Computed values

Formula & Space group & Method & Result & experimental value \\
\hline
ScYAl2N4 & Pm & DFT (PBE) & density 3.753 g/cm³; average nearest-neighbor distance 1.967 angstrom; cell length a 5.354 angstrom; unit-cell parameter b 3.409 angstrom; cell parameter along the c axis 5.913 angstrom; β (conventional cell) 90.15 deg & - \\
Mg2Co3Ni3C2 & P4mm & r2SCAN meta-GGA & density 6.657 g/cm³; average nearest-neighbor distance 2.021 angstrom; cell length a 3.756 angstrom; cell parameter along the c axis 7.525 angstrom & - \\
Co1 Ni1 Pt1 W1 & Pmmm, No. 47 & DFT (PBEsol) & density 16.25 g/cm³; average nearest-neighbor distance 2.564 angstrom; cell length a 3.529 angstrom; unit-cell parameter b 3.722 angstrom; cell parameter along the c axis 3.864 angstrom; W-site bond length averaged over the 12 nearest neighbours 2.621 angstrom & - \\
Al2 Bi1 O6 Ru1 & R3, No. 146 & DFT (PBE) & density 7.067 g/cm³; average nearest-neighbor distance 1.952 angstrom; cell length a 5.248 angstrom; cell parameter along the c axis 13.60 angstrom; Al-site bond distance averaged over the first neighbor shell 1.926 angstrom & - \\
CdZnSe2 & I-42d & DFT (PBE) & density 5.259 g/cm³; average nearest-neighbor distance 2.538 angstrom; cell length a 5.987 angstrom; cell parameter along the c axis 11.83 angstrom; Se-site bond length averaged over the 4 nearest neighbours 2.586 angstrom & - \\
Ag1 Pd1 Si1 Ti1 & F-43m, No. 216 & DFT (PBEsol) & density 8.118 g/cm³; average nearest-neighbor distance 2.681 angstrom; cell length a 6.193 angstrom; Si-site bond length averaged over the 8 nearest neighbours 2.681 angstrom & - \\
mercury gallium telluride & I-4, No. 82 & DFT (PBE) & density 5.991 g/cm³; average nearest-neighbor distance 2.703 angstrom; cell length a 6.262 angstrom; cell parameter along the c axis 12.02 angstrom; Te-site bond length averaged over the 3 nearest neighbours 2.743 angstrom & density = 6.42 g/cm³ (tetragonal defect chalcopyrite type, directly measured density), a = 6.025 Å (tetragonal defect chalcopyrite type) \\
Br2 Cs1 I1 Pb1 & Pmmm, No. 47 & DFT (PBE) & density 4.503 g/cm³; average nearest-neighbor distance 3.269 angstrom; cell length a 4.690 angstrom; unit-cell parameter b 5.964 angstrom; cell parameter along the c axis 16.53 angstrom; Br-site bond length averaged over the 2 nearest neighbours 3.023 angstrom & - \\